Calculated properties

## Bi<sub>4</sub>O<sub>5</sub>F<sub>2</sub> [P-1]
r2SCAN results
electron density of states mass: 1.6 m_e
effective density of conduction states at 300 K: 5.1e+19 per cm³
distance to the next conduction band: 0.32 eV
hole mass: 1.1 m_e
hole density of states mass: 1.8 m_e
effective density of valence states at 300 K: 6.3e+19 per cm³

## IrSbAs [P2<sub>1</sub>/c]
r2SCAN results
electron density of states mass: 1.9 m_e
effective density of conduction states at 300 K: 6.6e+19 per cm³
distance to the next conduction band: 0.00 eV
hole mass: 0.32 m_e
hole density of states mass: 0.42 m_e
effective density of valence states at 300 K: 6.8e+18 per cm³

## TiS<sub>2</sub> [I4/m]
r2SCAN results
electron density of states mass: 3.1 m_e
effective density of conduction states at 300 K: 1.4e+20 per cm³
distance to the next conduction band: 0.02 eV
hole mass: 0.35 m_e
hole density of states mass: 0.52 m_e
effective density of valence states at 300 K: 9.3e+18 per cm³

## C<sub>14</sub>H<sub>18</sub>Cl<sub>2</sub>N<sub>6</sub>O<sub>6</sub> [P-1]
r²SCAN+rVV10 results
electron density of states mass: 7.2 m_e
effective density of conduction states at 300 K: 4.8e+20 per cm³
distance to the next conduction band: 0.10 eV
hole mass: 4.6 m_e
hole density of states mass: 4.6 m_e
effective density of valence states at 300 K: 2.5e+20 per cm³

## Tl<sub>4</sub>Pm<sub>3</sub>HoS<sub>8</sub> [R-3m]
r²SCAN+rVV10 results
electron density of states mass: 1.3 m_e
effective density of conduction states at 300 K: 3.8e+19 per cm³
distance to the next conduction band: 0.09 eV
hole mass: 0.36 m_e
hole density of states mass: 0.38 m_e
effective density of valence states at 300 K: 5.9e+18 per cm³

## CaVF7 [P21/m]
r2SCAN results
electron density of states mass: 12 m_e
effective density of conduction states at 300 K: 1e+21 per cm³
distance to the next conduction band: 0.00 eV
hole mass: 9.8 m_e
hole density of states mass: 10 m_e
effective density of valence states at 300 K: 7.9e+20 per cm³

## La<sub>2</sub>ZrS<sub>5</sub> [Pnma]
r2SCAN results
electron density of states mass: 0.84 m_e
effective density of conduction states at 300 K: 1.9e+19 per cm³
distance to the next conduction band: 0.30 eV
hole mass: 0.62 m_e
hole density of states mass: 0.62 m_e
effective density of valence states at 300 K: 1.2e+19 per cm³

## C<sub>13</sub>H<sub>18</sub>N<sub>2</sub>O<sub>2</sub>S [P-1]
r²SCAN+rVV10 results
electron density of states mass: 3.7 m_e
effective density of conduction states at 300 K: 1.8e+20 per cm³
distance to the next conduction band: 0.03 eV
hole mass: 8.4 m_e
hole density of states mass: 9.1 m_e
effective density of valence states at 300 K: 6.9e+20 per cm³